Simulation summary

Task: estimate the r²SCAN+U result for In₃VO₆ (space group R3̄).
Answer: hole effective mass m_h* in the (001) plane 3.4 m_e and c-axis hole mass m_h,c 3.1 m_e

Q: What does r²SCAN give for LiMg₃(PO₄)(P₂O₇) (space group Pnma)?
A: The r²SCAN bandgap excluding SOC is 6.32 eV.

Q: What does r²SCAN+rVV10 give for K₂UAsS₅ (space group Cmc2₁)?
A: The DOS-weighted average of E − E_VBM over occupied As 4s states is -10.14 eV, the occupation n_4p per As atom is 2.6, the occupation n_3p per S atom is 4.6 and the DOS-weighted average of E − E_VBM over occupied S 3p states is -2.29 eV.

Q: What does r²SCAN give for KEu(SeO₄)₂ (space group P1̄)?
A: The ⟨q_Bader⟩(K) is 0.90 e, the ⟨q_Bader⟩(Eu) is 2.25 e, the ⟨q_Bader⟩(Se) is 3.00 e and the ⟨q_Bader⟩(O) is -1.14 e.

Q: What does r²SCAN give for Mg₂TaIr₃ (space group Cmmm)?
A: The reflectivity (450 nm) is 47 %, the reflectivity (550 nm) is 48 %, the reflectivity (633 nm) is 51 % and the reflectivity (650 nm) is 51 %.

Task: estimate the r²SCAN result for YZr₂Cu (space group Immm).
Answer: interband ε_2 at 3 eV 11 and interband ε_2 at 5 eV 8.0

Task: estimate the r²SCAN result for Na₃Tb₃ZrS₈ (space group R3̄m).
Answer: DOS effective mass m_d* of the conduction band 0.79 m_e, N_c at room temperature 1.8e+19 per cm³, splitting between the lowest and second-lowest conduction bands 0.12 eV, valence-band hole effective mass 0.99 m_e, effective hole mass for density of states calculations 2.4 m_e and valence-band effective DOS at room temperature 9.2e+19 per cm³

Task: estimate the r²SCAN result for Ta₄AlC₂As (space group P6̄m2).
Answer: volume-normalized absorption cross section of a small nanosphere in water (400–700 nm) 12 μm²/μm³ and volume-normalized absorption cross section of a small nanosphere in water (700–1350 nm) 5.3 μm²/μm³